First-principles data

When the gas-phase dissociative ionization e⁻ + InH2Ph → InH2⁺ + Ph + 2 e⁻ is calculated with CCSD(T)//ωB97X-D3(BJ) (remark: not checked against measurements), the thermochemical threshold at 0 K is 9.94 eV.
We ran ωB97M-V//r²SCAN+rVV10 on the etch step (*O)4Si + HF(g) → (*O)3SiF + *OH (HF breaking the Si-O back bond) on bare α-quartz SiO2(0001), closed by siloxane bridges (1.44 nm² surface cell) (remark: not checked against measurements) and found that its adsorption energy of the reactant in the initial state, negative when bound is -0.23 eV and its reaction energy referenced to the separated reactants is 1.03 eV.
We ran B2GP-PLYP-D3(BJ)//ωB97X-D3(BJ) on the gas-phase ion-pair formation e⁻ + InH2I → InH2⁺ + I⁻ + e⁻ (remark: not checked against measurements) and found that its thermochemical threshold at 0 K is 6.84 eV.
When Co(PF₃)₃* → Co(PF₃)₂* + PF₃* on Si-terminated CoSi₂(111) is calculated with optB88-vdW//rev-vdW-DF2 (remark: this method puts whole depositions too far uphill), the reaction energy relative to isolated adsorbed species, without coadsorbate interactions is -0.87 eV.
When one N2 molecule on free-standing monolayer h-BN with a six-atom hole (one ring) whose 6 rim atoms each carry one H (in its physisorption well) is calculated with HSE06-D3(BJ) on r²SCAN+rVV10 geometries, the theoretical zone-center energy gap in a periodic sheet of 72 atoms is 5.42 eV.
When the gas-phase dissociative ionization e⁻ + SiMe3(NEtMe) → SiMe3⁺ + NEtMe + 2 e⁻ is calculated with B2GP-PLYP-D3(BJ)//ωB97X-D3(BJ) (remark: not checked against measurements), the thermochemical threshold at 0 K is 10.18 eV.
We ran DD-RSH-CAM on B on As's site in zinc-blende GaAs (F-43m) and found that its d_min(B–Ga), q = -1 is 2.09 Å, its B off-site displacement, q = -1 is 0.01 Å, its d_min(B–Ga), q = -2 is 2.09 Å and its B off-site displacement, q = -2 is 0.04 Å.
When a Zn atom (with a share of the trapped electrons; neighbours O at 1.88, 2.04 and 2.25 Å; nearest metal In at 2.86 Å; 1.59 Å from the defect) at an O vacancy (charge 0; the missing O was bonded to 2 In and 2 Zn; nearest metals Zn at 1.6 Å, In at 1.9 Å, In at 2.2 Å, Zn at 2.4 Å and In at 3.5 Å) in amorphous 2:1:1 indium-gallium-zinc oxide is calculated with r²SCAN (remark: such values missed their lab check; a learned potential made the glass; the sign means little, as η is near 1), the ⁶⁷Zn quadrupolar coupling constant C_Q is 24.0 MHz and the EFG asymmetry parameter η is 0.96.
When the Ge recoil in ordered Si₀.₅Ge₀.₅ (F-43m, #216) (struck atom coordinated to 4 Si, 144 atoms per cell, 0 K, momentum transfer along [-0.08 -1 -0.75], 33° off the direction to a bonded atom, Ge lying 3.9 Å downrange at a lateral offset of 0.6 Å) is calculated with r²SCAN molecular dynamics (remark: not checked against measurements; the atoms were still rearranging at a trajectory's end; the damage lies in a narrow window, as a stronger kick left none; from the kinematics of one head-on collision with a free atom), the lowest Xe ion impact energy that can deliver the threshold recoil for any residual damage is 17.9 eV and the knock-on threshold Eth (incident electron energy, any stable defect) is 392 keV.
We ran B3LYP-D4/C-PCM with 12 explicit outer waters on aqueous [Al(C3H5O3)(H2O)4]²⁺ (octahedral, singlet, ligand bound by 1 alcohol OH and 1 carboxyl O, protonated at coordinated alcohol O; ligand, in any protonation state: L-lactate) and found that its mean Al–O_carboxyl distance is 1.864 Å, its mean bond length from Al to the ligand's alcohol OH is 1.934 Å, its mean Al–O(H2O) bond length is 1.906 Å, its number of hydrogen bonds accepted from the solute by outer-shell water molecules is 9 and its number of H-bonds accepted from outer-shell waters is 2.
We ran r²SCAN+rVV10 on a wurtzite ZnO (0001) slab model (space group P63mc, 6 cation layers, no substrate) (bare, faces named by its polarization as cut) (remark: not checked against measurements; the film left that phase as it relaxed, and what it became depends on the search) and found that its mean QTAIM charge of the cations in cation plane 1 from the surface at the positive end of the polarization is 1.27 e, its mean QTAIM charge of the cations in cation plane 2 from the surface at the positive end of the polarization is 1.28 e, its mean QTAIM charge of the cations in cation plane 3 from the surface at the positive end of the polarization is 1.28 e, its mean QTAIM charge of the cations in cation plane 4 from the surface at the positive end of the polarization is 1.28 e, its mean QTAIM charge of the cations in cation plane 5 from the surface at the positive end of the polarization is 1.28 e and its mean QTAIM charge of the cations in cation plane 6 from the surface at the positive end of the polarization is 1.27 e.
We ran transition-state theory on RPBE with PBEsol's prefactor on Cu/Cu(111), single adatom at an A-type step with alternating Cu and W edge atoms (remark: the same calculation in r2SCAN+rVV10 missed its lab check on barriers; the slab's magnetism may be an artefact; the added element's arrangement is assumed) and found that its hop frequency per pathway for crossing the descending step at 25 °C is 8.8e+08 s⁻¹, its hop frequency per pathway for crossing the descending step at 100 °C is 4.3e+09 s⁻¹, its hop frequency per pathway for crossing the descending step at 250 °C is 2.7e+10 s⁻¹ and its hop frequency per pathway for crossing the descending step at 400 °C is 7.3e+10 s⁻¹.
We ran B3LYP-D4/C-PCM on the second transition state in the aqueous cleavage of the Si-C bond of SiF3-CH3 (a cluster model of a low-k organosilicate) by HF (1 further explicit water, etchant at 1 mol/L, associative path; at this point: Si-O forms, Si-C breaks and H transfer) and found that its internuclear distance of the scissile Si–C bond to the leaving group is 2.008 Å, its imaginary-mode frequency νi (magnitude) is 1174 cm-1, its interatomic distance r(Si-O) for the developing bond is 3.040 Å and its angle between the incoming and leaving groups at the reaction center is 58 degrees.
When an O atom (bonded to 2 In and 2 Ga; to 2 In and 1 Ga without the defect; 2.58 Å from the defect) at interstitial H (charge -1; as H on metal; nearest metals In at 1.9 Å, In at 2.0 Å, Ga at 2.6 Å, In at 2.9 Å and Ga at 3.4 Å) in amorphous In-Ga-O with In:Ga = 1:1 is calculated with HSE06 on r²SCAN geometries (remark: such values missed their lab check; a learned potential made the glass; usually not the lowest form at this charge; includes a lasting rearrangement of the glass), the C_Q(¹⁷O) is -2.90 MHz.
We ran PBEsol on Hf₀.₅Zr₀.₅O₂:Y (Pca2₁, 6.25% cation-site substitution, 1.56% of O sites vacant for charge balance) (epitaxially strained to the (111) plane of the polar phase at -3% biaxial strain, in its own lowest-energy orientation, single Hf₁₅Zr₁₅Y₂O₆₃ SQS) (remark: not checked against measurements) and found that its shortest edge length of the pseudo-cubic unit cell is 5.014 Å, its length of the middle pseudocubic axis is 5.048 Å and its longest pseudocubic lattice constant is 5.180 Å.
We ran optB86b-vdW on r²SCAN geometries on substitutional Ru on the N site in Mo₂N (I4₁/amd, #141) (remark: not checked against measurements; the host's order may not be its lowest; the perfect host can distort, which makes this less sure) and found that its dissolution energy of Ru with bulk Ru and N₂ as reference states is 6.34 eV.